4H-SiC in P6₃mc, No. 186, vacancy on the silicon sublattice adjacent to hydrogen in an interstitial position (V_Si–Hᵢ), quasi-cubic Si site, spin moment 1 μB in charge state -2 and 0 μB in charge state -3 / DFT-HSE06 (remark: the carrier changes its orbital on the way; such barriers missed their lab check, and real ones can be far lower) / classical capture barrier from the configuration-coordinate curves (electron capture at charge -2) 0.01 eV / Marcus capture barrier (electron capture at charge -2) 0.02 eV
bixbyite In2O3 in Ia-3, Zn on In's site next to interstitial H, on the In site with 6 O neighbours at a mean 2.19 Å, net spin 1 μB at charge +1 and 0 μB at charge 0, in a metastable form at charge 0 / DFT-HSE06 (remark: such barriers missed their lab check, and real ones can be far lower) / classical capture barrier from the configuration-coordinate curves (electron capture at charge +1) 0.17 eV
wurtzite AlN in P63mc, Al on N's site, net spin 2 μB at charge 0 and 1 μB at charge -1 / HISS (remark: from an extrapolated curve; such barriers missed their lab check, and real ones can be far lower) / classical capture barrier from the configuration-coordinate curves (electron capture at charge 0) 0.64 eV
Si, arsenic at a substitutional site adjacent to arsenic at a substitutional site (As_Si–As_Si), total magnetization (μB): 1 for q = +1, 0 for q = 0 / DFT-HSE06 (remark: it has rearranged away from the named sites; the pair isn't bound at some charges; one vibration describes it poorly; from an extrapolated curve; such barriers missed their lab check, and real ones can be far lower) / classical capture barrier from the configuration-coordinate curves (hole capture at charge 0) 0.00 eV
ordered Hf₀.₅Zr₀.₅O₂ in Pc, No. 7, lanthanum-on-hafnium substitution (La_Hf), total magnetization (μB): 1 for q = 0, 0 for q = -1 / DFT-HSE06 (remark: the same atoms are lower as another defect; the host also self-traps holes; from an extrapolated curve; such barriers missed their lab check, and real ones can be far lower) / classical capture barrier from the configuration-coordinate curves (hole capture at charge -1) 0.03 eV / Marcus capture barrier (hole capture at charge -1) 0.05 eV
tetragonal ZrSiO₄ in I4₁/amd, No. 141, phosphorus-on-silicon substitution (P_Si), spin-polarized, total moment 1 μB at charge state -2 and 0 μB at charge state -3, not the lowest-energy structure but a metastable one at charge state -3 / DD-r2SCAN (remark: one charge is never the lowest (negative U); a lower electronic state was found; such barriers missed their lab check, and real ones can be far lower) / classical capture barrier from the configuration-coordinate curves (electron capture at charge -2) 0.09 eV / Marcus capture barrier (electron capture at charge -2) 0.07 eV
MgO, silver-on-magnesium substitution (Ag_Mg), total magnetization (μB): 1 for q = 0, 0 for q = -1 / HISS (remark: such barriers missed their lab check, and real ones can be far lower) / classical capture barrier from the configuration-coordinate curves (electron capture at charge 0) 1.56 eV / Marcus capture barrier (electron capture at charge 0) 1.82 eV / Marcus capture barrier (hole capture at charge -1) 0.56 eV
monoclinic ZrO₂, vanadium-on-zirconium substitution, total magnetization (μB): 0 for q = +1, 1 for q = 0 / DD-r2SCAN (remark: from an extrapolated curve; such barriers missed their lab check, and real ones can be far lower) / classical capture barrier from the configuration-coordinate curves (electron capture at charge +1) 1.68 eV
α-quartz SiO₂ in P3₂21, No. 154, sulfur-on-oxygen substitution adjacent to hydrogen in an interstitial position (S_O–Hᵢ), spin-polarized, total moment 1 μB at charge state 0 and 0 μB at charge state -1, not the lowest-energy structure but a metastable one at charge state 0 / DFT-r2SCAN (remark: one charge is never the lowest (negative U); from an extrapolated curve; such barriers missed their lab check, and real ones can be far lower) / classical capture barrier from the configuration-coordinate curves (hole capture at charge -1) 1.28 eV
monoclinic HfO₂ in P2₁/c, No. 14, carbon-on-oxygen substitution adjacent to a lanthanum-on-hafnium substitution (C_O–La_Hf), 3-coordinate O site, mean O–Hf bond length 2.08 Å, spin-only moments 2 μB (charge +1) and 1 μB (charge 0), charge 0 in a higher-lying local minimum / DD-r2SCAN (remark: it has rearranged away from the named sites; one charge is never the lowest (negative U); such barriers missed their lab check, and real ones can be far lower) / classical capture barrier from the configuration-coordinate curves (electron capture at charge +1) 1.37 eV / Marcus capture barrier (electron capture at charge +1) 0.68 eV
rutile TiO₂ in P4₂/mnm, No. 136, ruthenium-on-titanium substitution (Ru_Ti), spin-polarized, total moment 3 μB at charge state +1 and 2 μB at charge state 0, not the lowest-energy structure but a metastable one at charge state +1 / HISS (remark: depends on the cell's size; from an extrapolated curve; such barriers missed their lab check, and real ones can be far lower) / classical capture barrier from the configuration-coordinate curves (electron capture at charge +1) 0.55 eV
GaAs, tungsten in an interstitial position (Wᵢ), total magnetization (μB): 2 for q = +2, 1 for q = +1 / HISS (remark: from an extrapolated curve; such barriers missed their lab check, and real ones can be far lower) / classical capture barrier from the configuration-coordinate curves (electron capture at charge +2) 1.02 eV / classical capture barrier from the configuration-coordinate curves (hole capture at charge +1) 0.35 eV
monoclinic Ga₂O₃, nitrogen-on-oxygen substitution adjacent to hydrogen in an interstitial position (N_O–Hᵢ), 3-coordinate O site, mean O–Ga bond length 1.87 Å, spin-only moments 1 μB (charge +1) and 0 μB (charge 0), charge +1 in a higher-lying local minimum / DFT-HSE06 (remark: one charge is never the lowest (negative U); such barriers missed their lab check, and real ones can be far lower) / classical capture barrier from the configuration-coordinate curves (electron capture at charge +1) 0.78 eV
2H-MoS₂, vacancy on the sulfur sublattice (V_S), total magnetization (μB): 0 for q = 0, 1 for q = -1 / HISS (remark: may be a broken-symmetry spin state; from an extrapolated curve; such barriers missed their lab check, and real ones can be far lower) / classical capture barrier from the configuration-coordinate curves (electron capture at charge 0) 1.15 eV
cubic Y₂O₃ in Ia3̄, No. 206, bismuth-on-yttrium substitution (Bi_Y), 6-coordinate Y site, mean Y–O bond length 2.28 Å, spin-only moments 1 μB (charge -1) and 0 μB (charge -2), charge -1 in a higher-lying local minimum / DD-r2SCAN (remark: one charge is never the lowest (negative U); such barriers missed their lab check, and real ones can be far lower) / classical capture barrier from the configuration-coordinate curves (electron capture at charge -1) 0.04 eV / Marcus capture barrier (electron capture at charge -1) 0.05 eV
ZnO, osmium-on-zinc substitution (Os_Zn), spin-polarized, total moment 2 μB at charge state +2 and 3 μB at charge state +1, not the lowest-energy structure but a metastable one at charge state +2 / DFT-HSE06 (remark: a lower electronic state was found; the spin is unsure; such barriers missed their lab check, and real ones can be far lower) / classical capture barrier from the configuration-coordinate curves (hole capture at charge +1) 0.28 eV
tetragonal SrTiO₃, gold-on-titanium substitution (Au_Ti), total magnetization (μB): 1 for q = -2, 0 for q = -3 / HISS (remark: one charge is never the lowest (negative U); one vibration describes it poorly; depends on the cell's size; may include a distortion of the host itself; such barriers missed their lab check, and real ones can be far lower) / classical capture barrier from the configuration-coordinate curves (electron capture at charge -2) 0.36 eV / Marcus capture barrier (electron capture at charge -2) 0.06 eV / classical capture barrier from the configuration-coordinate curves (hole capture at charge -3) 0.62 eV / Marcus capture barrier (hole capture at charge -3) 0.14 eV
monoclinic InGaZnO₄ in P2/m, No. 10, antisite gallium on the zinc sublattice adjacent to an oxygen interstitial (Ga_Zn–Oᵢ), cation-ordered structure, total magnetic moment 0 μB for q = +1 and 1 μB for q = 0, metastable configuration at q = +1 / DFT-r2SCAN (remark: one charge is never the lowest (negative U); the pair isn't bound at some charges; one vibration describes it poorly; such barriers missed their lab check, and real ones can be far lower) / classical capture barrier from the configuration-coordinate curves (hole capture at charge 0) 0.42 eV
zinc-blende InP in F-43m, Ag on In's site, net spin 1 μB at charge -1 and 0 μB at charge -2 / DFT-r2SCAN (remark: from an extrapolated curve; such barriers missed their lab check, and real ones can be far lower) / classical capture barrier from the configuration-coordinate curves (hole capture at charge -2) 0.67 eV
theta-Al₂O₃, hydrogen in an interstitial position (Hᵢ), total magnetization (μB): 0 for q = +1, 1 for q = 0 / DFT-r2SCAN (remark: one charge is never the lowest (negative U); such barriers missed their lab check, and real ones can be far lower) / classical capture barrier from the configuration-coordinate curves (hole capture at charge 0) 0.02 eV
GaN, manganese-on-gallium substitution adjacent to a sulfur-on-nitrogen substitution (Mn_Ga–S_N), total magnetization (μB): 3 for q = +2, 4 for q = +1 / DFT-r2SCAN (remark: the pair isn't bound at some charges; from an extrapolated curve; such barriers missed their lab check, and real ones can be far lower) / classical capture barrier from the configuration-coordinate curves (electron capture at charge +2) 1.09 eV
rhombohedral perovskite LaAlO₃, vacancy on the lanthanum sublattice (V_La), total magnetization (μB): 5 for q = +2, 4 for q = +1 / DFT-HSE06 (remark: a real capture probably passes through an excited state; from an extrapolated curve; such barriers missed their lab check, and real ones can be far lower) / classical capture barrier from the configuration-coordinate curves (hole capture at charge +1) 0.16 eV / Marcus capture barrier (hole capture at charge +1) 0.15 eV
fluorite CaF₂, sodium-on-calcium substitution (Na_Ca), total magnetization (μB): 1 for q = 0, 0 for q = -1 / HISS (remark: from an extrapolated curve; such barriers missed their lab check, and real ones can be far lower) / classical capture barrier from the configuration-coordinate curves (hole capture at charge -1) 0.05 eV / Marcus capture barrier (hole capture at charge -1) 0.13 eV